First-principles data

Crystal	Case	Functional	Remark	Result
perovskite SrTiO3	(110) film at -1% biaxial strain, space group Imm2, pseudocubic axes a ≤ b	PBEsol on r2SCAN+rVV10 geometries	not checked against measurements	average Born effective charge of O along the a axis -3.26 e; ⟨Z*bb⟩ of O -3.26 e; mean Z*cc(O) -3.28 e
reaction 4 Ru(acac)3(g) + 26 Al(CH3)2Cl(g) + 12 H2(g) → Ru4Al13(s) + 13 Al(CH3)Cl2(g) + 6 CH3CCC(CH3)O(g) + 6 CH3CHO(g) + 6 CH3CCH(g) + 39 CH3(g) + 12 H2O(g)	acac: acetylacetonate	rev-vdW-DF2	this method missed its lab check, putting depositions too far uphill	ZPE-uncorrected reaction energy (electronic energies only) 84.46 eV; Gibbs free energy of reaction at 200 °C and 1 bar partial pressure of each gas 51.45 eV; Gibbs free energy of reaction at 300 °C and 1 bar partial pressure of each gas 45.21 eV; Gibbs free energy of reaction at 400 °C and 1 bar partial pressure of each gas 39.06 eV
bond scission of adsorbed CH3CH2CH2CH2 that gives CH3CH2CH2CH* and H* on ruthenium (10-11)	-	harmonic transition-state theory on rev-vdW-DF2	this method missed its lab check on barriers	log10 k_fwd (s⁻¹) at 200 °C 10.2; log10 k_fwd (s⁻¹) at 300 °C 10.7; log10 k_fwd (s⁻¹) at 400 °C 11.1; common logarithm of the rate constant of the back reaction in s⁻¹ per site, at 300 °C and unit coverages 6.0
Si(100)-(2×1):F with one F on each dimer atom	etch step (*Si)2(*SiF)SiF + HF(g) → (*Si)2SiF2 + *SiHF (HF breaking the Si-Si dimer bond), periodic surface cell, 1.18 nm² in area	rev-vdW-DF2//r2SCAN+rVV10	not checked against measurements	pre-reaction adsorption energy, negative for a bound state -0.24 eV; E(product) − E(separated reactants) -1.47 eV